Simulation summary

Compound  Space group  System  Method  Result  expt.
orthorhombic intermetallic Cu6GaPb  Pmm2  -  PBEsol  ρ 10.10 g/cm^3; ⟨dNN⟩ 2.545 Å; a-axis lattice constant 4.189 Å; lattice parameter b 5.624 Å; length of lattice vector c 4.592 Å; mean distance between the lead site and the 12 closest atoms 2.771 Å  -
Suzuki-type CoLi6Cl8  -  (001)-plane biaxial strain: -3.6%  PBE  ρ 2.426 g/cm^3; ⟨dNN⟩ 2.459 Å; minimum distance from Li to its nearest neighbors 2.480 Å; longest Li bond length in the first coordination shell 2.672 Å; lattice strain Δd/d0 of the (001) planes 3.804 %  -
L12 Pt3Ti  -  -  PBEsol  ρ 17.79 g/cm^3; ⟨dNN⟩ 2.754 Å; a-axis lattice constant 3.895 Å; mean distance between the platinum site and the 12 closest atoms 2.754 Å  a = 3.898 Å (L1_2, 298 K)
orthorhombic TiNb4N5 (titanium niobium nitride)  Immm  -  PBEsol  ρ 7.923 g/cm^3; ⟨dNN⟩ 2.145 Å; a-axis lattice constant 3.056 Å; lattice parameter b 4.321 Å; length of lattice vector c 15.54 Å; mean distance between the titanium site and the 6 closest atoms 2.112 Å  -
monoclinic HfVS4 (hafnium vanadium sulfide)  C2/m  ferromagnetic (010) planes stacked antiferromagnetically  PBE+D3(BJ)  ρ 5.221 g/cm^3; ⟨dNN⟩ 2.412 Å  -
BaAuTeF  P4/nmm  -  LDA  ρ 8.871 g/cm^3; ⟨dNN⟩ 2.717 Å; a-axis lattice constant 4.491 Å; length of lattice vector c 8.925 Å; mean distance between the gold site and the 4 closest atoms 2.810 Å  -
orthorhombic intermetallic Ag5CuBi2  Pmm2  -  PBE  ρ 10.32 g/cm^3; ⟨dNN⟩ 2.865 Å; a-axis lattice constant 4.724 Å; lattice parameter b 5.906 Å; length of lattice vector c 5.885 Å; mean distance between the bismuth site and the 12 closest atoms 3.163 Å  -
rhombohedral B6N5Sb  R32  -  rVV10  ρ 3.013 g/cm^3; ⟨dNN⟩ 1.552 Å; a-axis lattice constant 4.752 Å; length of lattice vector c 21.70 Å; mean distance between the antimony site and the 3 closest atoms 1.965 Å  -
cubic In3GaSb4 (indium gallium antimonide)  P-43m  -  PBE  ρ 5.372 g/cm^3; ⟨dNN⟩ 2.779 Å; a-axis lattice constant 6.531 Å; mean distance between the antimony site and the 4 closest atoms 2.829 Å  -
hexagonal intermetallic RbAu4Tl6  P-6m2  -  r2SCAN  ρ 11.88 g/cm^3; ⟨dNN⟩ 3.013 Å; a-axis lattice constant 8.379 Å; length of lattice vector c 4.829 Å; mean radius of the first coordination shell around the thallium site 3.207 Å  -
trigonal Ga2Au2SSe3  P3m1  -  PBE+D3(BJ)  ρ 6.606 g/cm^3; ⟨dNN⟩ 2.453 Å; a-axis lattice constant 3.934 Å; length of lattice vector c 15.05 Å; mean distance between the gold site and the 4 closest atoms 2.530 Å  -
rhombohedral Nb4Te3 (niobium telluride)  R-3m  -  r2SCAN+rVV10  ρ 8.446 g/cm^3; ⟨dNN⟩ 2.793 Å; a-axis lattice constant 3.434 Å; length of lattice vector c 43.58 Å; mean radius of the first coordination shell around the niobium site 2.805 Å  -
rutile WO2  P42/mnm  -  r2SCAN  ρ 10.78 g/cm^3; ⟨dNN⟩ 1.971 Å; a-axis lattice constant 4.983 Å; length of lattice vector c 2.678 Å; mean distance between the tungsten site and the 6 closest atoms 2.024 Å  WO2 (monoclinic, P21/c): density = 10.8 g/cm³ (298 K)
orthorhombic Zr  Ibam  -  r2SCAN  ρ 6.457 g/cm^3; ⟨dNN⟩ 3.022 Å; a-axis lattice constant 5.451 Å; lattice parameter b 8.312 Å; length of lattice vector c 6.212 Å; minimum pair distance r_min around Zr sites 2.981 Å  Zr (α, hcp, P63/mmc): density = 6.52 g/cm³ (293 K)
orthorhombic Cd3SnTe4 (cadmium tin telluride)  Imma  -  r2SCAN  ρ 6.918 g/cm^3; ⟨dNN⟩ 3.036 Å; a-axis lattice constant 6.138 Å; lattice parameter b 6.169 Å; length of lattice vector c 24.50 Å  -
orthorhombic PdB3P3  Amm2  -  PBE  ρ 3.363 g/cm^3; ⟨dNN⟩ 1.838 Å; a-axis lattice constant 4.128 Å; lattice parameter b 9.740 Å; length of lattice vector c 5.693 Å; mean distance between the palladium site and the 4 closest atoms 2.307 Å  -
trigonal GaInAs2N4  P3m1  -  PBE  ρ 5.687 g/cm^3; ⟨dNN⟩ 2.014 Å; a-axis lattice constant 3.646 Å; length of lattice vector c 9.901 Å; mean distance between the arsenic site and the 4 closest atoms 2.076 Å  -
hexagonal PtSi (platinum silicide)  P63/mmc  -  PBE  ρ 11.49 g/cm^3; ⟨dNN⟩ 2.537 Å; a-axis lattice constant 3.739 Å; length of lattice vector c 5.329 Å; minimum pair distance r_min around Pt sites 2.537 Å  PtSi (orthorhombic, Pnma): density = 12.4 g/cm³ (298 K)
rhombohedral Hf2ZrSnS8 (hafnium zirconium tin sulfide)  R3m  -  PBE  ρ 5.321 g/cm^3; ⟨dNN⟩ 2.620 Å; a-axis lattice constant 4.540 Å; length of lattice vector c 43.19 Å; mean radius of the first coordination shell around the sulfur site 2.950 Å  -
rhombohedral CuHP2O6  R32  -  PBEsol  ρ 5.025 g/cm^3; ⟨dNN⟩ 1.700 Å; a-axis lattice constant 4.586 Å; length of lattice vector c 12.11 Å; mean distance between the copper site and the 3 closest atoms 1.860 Å  -
K2PdCl4  P4/mmm  -  PBE  ρ 2.510 g/cm^3; ⟨dNN⟩ 2.605 Å; a-axis lattice constant 7.158 Å; mean distance between the potassium site and the 8 closest atoms 3.300 Å  density = 2.67 g/cm³ (298 K), a = 7.05, c = 4.11 Å (H1_5 type)
PtAl4  Ccce  -  LDA  ρ 5.898 g/cm^3; ⟨dNN⟩ 2.511 Å; a-axis lattice constant 5.520 Å; lattice parameter b 11.43 Å; length of lattice vector c 5.409 Å; mean distance between the aluminum site and the 2 closest atoms 2.531 Å  -
Cr3Si-type PtTi3  -  -  r2SCAN  ρ 8.862 g/cm^3; ⟨dNN⟩ 2.587 Å; a-axis lattice constant 5.026 Å; mean distance between the platinum site and the 12 closest atoms 2.809 Å  a = 5.033 Å (A15)
dhcp Co  -  -  PBEsol  ρ 9.454 g/cm^3; ⟨dNN⟩ 2.441 Å; a-axis lattice constant 2.452 Å; length of lattice vector c 7.953 Å; mean distance between the cobalt site and the 12 closest atoms 2.446 Å  Co (hcp, P63/mmc): density = 8.862 g/cm³